Computed values

Within r2SCAN+rVV10, the reaction Si-N + HCl → Si-Cl + H-N of one molecule with one Si-N bond in Si3N4 with an amorphous structure (at one 1.77 Å bond picked for a low transition state, with the attacked Si bonded to 4 N, and the leaving N to 3 Si at angles of 108° and 123° to the bond, in the product) (remark: a learned potential made the glass; the molecule splits at another bond first; the attacked bond doesn't fully break) is found to have a distance from the attacked Si to the leaving N of 1.91 Å, a distance from the attacked Si to the molecule's Cl of 2.62 Å, a distance from the molecule's Cl to the transferred H of 2.24 Å and a distance from the leaving N to the transferred H of 1.04 Å.

Within ωB97M-V/SMD//B3LYP-D4, the second transition state in the aqueous cleavage of the Si-O bond of Si(OSiH3)3-OH (a cluster model of SiO2) by HF with H3PO4 (3 further explicit waters, etchant at 1 mol/L, its parts already together, associative path; at this point: H transfer) is found to have a Si-O Wiberg bond order (bond to the leaving group) of 0.65, an intrinsic atomic orbital charge on the central Si of 1.90 e and an intrinsic atomic orbital charge on the leaving O of -0.83 e.

Within scalar-relativistic r2SCAN, a single gas-phase pair of neutral As and Br atoms (lowest electronic state found) is found to have a highest occupied orbital energy (0.6 Å apart) of -3.51 eV, a highest occupied orbital energy (0.7 Å apart) of -3.06 eV, a highest occupied orbital energy (0.8 Å apart) of -3.07 eV, a highest occupied orbital energy (0.9 Å apart) of -3.14 eV, a highest occupied orbital energy (1 Å apart) of -3.24 eV and a highest occupied orbital energy (1.1 Å apart) of -3.36 eV.

An O atom (bonded to 1 Ga and 2 Zn; 3.39 Å from the defect) at interstitial H (charge +1; as a hydroxyl; nearest metals Zn at 2.3 Å, Zn at 2.3 Å, Zn at 2.6 Å, Zn at 2.6 Å and In at 2.8 Å) in glassy InGaZnO4 was studied in r2SCAN (remark: such values missed their lab check; a learned potential made the glass), where its quadrupole coupling C_Q of ¹⁷O equals 4.32 MHz and its field-gradient asymmetry η equals 0.45.